DFT results

Crystal, Case, Theory, Remark, Initial-state part of the Se 3d shift (relative to Se on Si's site at charge 0) [eV]
elemental silicon-I, "Se-In pair (SeSi–InSi), charge +1, atom: Se with 3 Si at 2.45 Å and 1 In at 2.77 Å, part of the defect", r²SCAN ΔSCF, "such values missed their lab check, which had only other elements; one k-point can split like atoms by about 0.3 eV", 0.54